Computed values

| crystal | symmetry | system | method | remark | result |
|---|---|---|---|---|---|
| MnFe2PtNi4 | Amm2 | - | r2SCAN+rVV10 | - | formation energy per atom -0.19 eV/atom |
| CdHg3ZnTe5 | R3m | Bi substituting for Te (site 4 of 5), 1 in 20 | SG4 | doubtful: it includes the strain energy of another functional's geometry | ΔE_sub 1.62 eV |
| ScPt2Zn3 | #191 | neutral Zn antisite on the Pt site, supercell of 36 atoms | HSE06 | - | density of electronic states g(E) within roughly 0.4 eV on either side of the Fermi level 0.400 states/eV per atom |
| Ti4Si2CN | P-3m1 | neutral N-on-C antisite, 32-atom cell, from the pure elements | HSE06 | doubtful: it includes the strain energy of another functional's geometry | formation energy E_f -1.66 eV |
| SrMgAu2Ge2 | #12 | Au-site Li, site fraction 1/8 | vdW-DF2 | doubtful: it includes the strain energy of another functional's geometry | ΔE_sub -0.26 eV |
| Ba3Mg4Au4 | #71 | - | HSE06 | - | density of electronic states g(E) within roughly 0.4 eV on either side of the Fermi level 0.473 states/eV per atom |
| Pt2S3Se | - | neutral S vacancy (site 1 of 3) in a sheet, 36-atom cell | HSEsol | - | calculated largest spacing between adjacent energy levels near the Fermi level 1.169 eV; calculated energy gap between occupied and unoccupied states 1.169 eV |
| Pt5Al | #123 | - | PBEsol | - | density of electronic states g(E) within roughly 0.4 eV on either side of the Fermi level 0.987 states/eV per atom |
| Nb5SnGe2 | #69 | Nb-site W (site 2 of 3), site fraction 1/20 | rev-vdW-DF2 | - | density of electronic states g(E) within roughly 0.4 eV on either side of the Fermi level 0.496 states/eV per atom |
| SrCa5Se6 | #12 | - | TM | doubtful | me* 0.39 m₀ |
| Hf4PtS10 | #12 | - | rVV10 | doubtful | me* 0.99 m₀ |
| Ba4SbTe2Cl (100) | #139 | 13.7 Å thick film | HSE06 | - | mean NN distance 3.377 Å; geometric slab thickness excluding atomic radii 10.64 Å; separation of the closest pair of atoms 3.239 Å |
| LaPd5Ag2 (100) | #139 | 6.2 Å thick film | AM05 | - | work function Φ 3.89 eV |
| AgNCO | #11 | two-dimensional structure, 1L | GAM | - | calculated E_gap 3.04 eV |
| Pt8In | I4/mmm | (100) surface, 8.4 Å film | PBEsol | - | work function Φ 5.33 eV |
| GaAlAsSb | #25 | neutral Sb vacancy (next to 2 Al and 4 Ga), supercell of 24 atoms | PBEsol | - | density of electronic states g(E) within roughly 0.4 eV on either side of the Fermi level 0.415 states/eV per atom |
| La3RuSn | - | slab cut parallel to the (010) plane, ~7 Å thick, indexed on the ordered crystal's axes, outermost La replaced by Ce | PBEsol | - | density of electronic states g(E) within roughly 0.2 eV on either side of the Fermi level 2.011 states/eV per atom; spin polarization near EF 37.94 %; maximum spin magnetic moment on a single atom 0.309 μ_B |
| LaB2C | #166 | neutral C antisite on the B site, supercell of 48 atoms | r²SCAN | - | mean outward relaxation of the nearest neighbours around the defect -0.106 Å; largest displacement of a host atom 0.106 Å |
| Cu5AuAg2In6Sn2 | #42 | - | PET-MAD-S 1.6 (machine-learned potential) | - | polycrystalline transverse sound velocity 1.443 km s⁻¹; θD from the mean sound velocity 181.7 K |
| Ta5Mo3 (110) | #123 | 6.8 Å thick film | PBEsol | - | work function Φ 4.74 eV |
| MgSn5 | #189 | - | LDA | - | density of electronic states g(E) within roughly 0.2 eV on either side of the Fermi level 0.519 states/eV per atom |
| CsAuF6 (11-20) | #166 | 16.1 Å thick film | PBEsol+D3 | - | ionisation energy 8.56 eV |
| Co2Ni3Cu2 (100) | #107 | 6.1 Å thick film | PBEsol | - | total magnetic moment per atom 0.80 Bohr magnetons per atom |
| purple plague (AuAl2) | - | Au-site Ag, site fraction 1/8 | PET-OMat-S (machine-learned potential) | - | ΔE_sub 1.27 eV |
| FePt2Pd2Ni3 | #10 | - | PBEsol | - | polycrystalline P-wave velocity 5.166 km s⁻¹; polycrystalline transverse sound velocity 2.690 km s⁻¹; θD from the mean sound velocity 381.2 K |
| PtNb2S6 | #12 | two-dimensional structure, layer count 2 | rev-vdW-DF2 | doubtful | work function Φ 5.75 eV |
| Y3ScIn4 | #123 | neutral In vacancy (8-fold site), supercell of 32 atoms | HSE06 | - | density of electronic states g(E) within roughly 0.4 eV on either side of the Fermi level 0.493 states/eV per atom |
| YB6 | Pm-3m | Te substituting for B, 1 in 24 | r²SCAN | - | ΔE_sub 7.06 eV |
| SrCuO6I | P312 | (11-20) surface, 10.3 Å film | r²SCAN | - | total magnetic moment per atom 0.11 Bohr magnetons per atom |
| AuIn2Sn2Sb | R-3m | (11-20) surface, 5.4 Å film | HSE06 | doubtful: it includes the strain energy of another functional's geometry | E_surf 0.29 J m⁻² |
| MgGaAlO4 | Cm | - | HSE06 | - | calculated largest spacing between adjacent energy levels near the Fermi level 5.430 eV; calculated energy gap between occupied and unoccupied states 5.430 eV |
| TaRu3Ge2 | #123 | - | rev-vdW-DF2 | doubtful: it includes the strain energy of another functional's geometry | formation energy per atom -0.19 eV/atom |